## CaCu4P3 (P4/mmm), (113) slab
r²SCAN results
work function φ: 4.1 eV

## Pd9Te4 (P21/c), (001) slab
r²SCAN results
work function φ: 4.7 eV

## La12Ni6Zn (Im-3), (110) slab, non-spin-polarized
r²SCAN results
work function φ: 2.7 eV

## TiRh3 (Pm-3m), (111) slab
r²SCAN results
work function φ: 4.6 eV